RPBE//rev-vdW-DF2 gives CH3CH2OH adsorbed on Mo(110) precovered with 1.1 PhMe per nm² (1.75 nm² of surface per periodic cell) (remark: the same calculation in rev-vdW-DF2 missed its lab check on clean surfaces; the clean surface's cell may differ in width) an adsorption energy difference from the bare surface (positive if weaker) of 0.05 eV.

r2SCAN+rVV10//rev-vdW-DF2 gives C2H5 adsorbate on Ru(0001) predosed with 1.3 dmbd per square nanometre (1.59 nm² cell, dmbd: 2,3-dimethylbutadiene) (remark: the same calculation in rev-vdW-DF2 missed its lab check on clean surfaces; the clean surface's cell may differ in width) an adsorption energy difference from the bare surface (positive if weaker) of 0.20 eV.